Calculated properties

Compound; Symmetry; Functional; Result
InSbSeTe₂; R3̄m; GW (G₀W₀@r²SCAN); calculated lowest direct band-gap energy E_dir 0.619 eV
K2NbCl6; P4/mnc; r²SCAN+D3(BJ)-ATM; DOS within ~0.4 eV of EF 0.808 states/eV per atom